| Compound | Space group | Functional | Alloy formation enthalpy from the I4/mmm parent compounds La4Sb3Bi and Y4Sb3Bi [meV atom⁻¹] |
|---|---|---|---|
| La3YSb3Bi | Immm | PBEsol | 16.49 |
| La2Y2Sb3Bi | I4/mmm | PBEsol | 33.14 |